DFT results

| formula | symmetry | system | method | remark | result |
|---|---|---|---|---|---|
| CoSi2(111) without adsorbates, its outer trilayer consisting of one Co plane between two Si planes | - | N atom (bonded to 2 C and Hf) of intact adsorbed Hf(NMe2)4, coverage 0.91 per nm² | PBEsol ΔSCF on r2SCAN+rVV10 geometries | not checked against measurements; the hole is probably overscreened in this small cell | N 1s core-level shift relative to N bonded to 2 C and Hf in gas-phase Hf(NMe2)4 (adsorbate-free surface's work function added) 0.43 eV |
| OH-terminated α-cristobalite SiO2(101) bearing 4.9 single Si–OH groups per square nanometer | - | N atom (in a molecule with no bond to the surface; bonded to H, C and Si; accepting an H bond from O, donating an H bond to O; one of 2 alike) of intact adsorbed SiH2(NHtBu)2, coverage 0.61 per nm² | HSE06 ΔSCF on r2SCAN+rVV10 geometries | not checked against measurements | core-level N 1s binding-energy shift (relative to N bonded to H, C and Si in gaseous SiH2(NHtBu)2) 0.64 eV |
| α-aluminum oxide | R-3c | Cl substitutional on O next to a N substitutional on O, charge 0, atom: N with 4 Al at 1.83 to 1.92 Å, part of the defect | PBEsol ΔSCF on r2SCAN geometries | such values missed their lab check | N 1s BE shift referenced to the nitrogen-on-oxygen defect with charge -1 0.59 eV |
| bare (111)-oriented copper surface | - | N atom (bonded to 2 H and C, and to Cu of the surface) of intact adsorbed BuNH2, coverage 1.14 per nm² | RPBE ΔSCF on r2SCAN+rVV10 geometries | not checked against measurements | core-level N 1s binding-energy shift (relative to N bonded to 2 H and C in gaseous BuNH2, after adding the adsorbate-free surface's work function) -0.32 eV |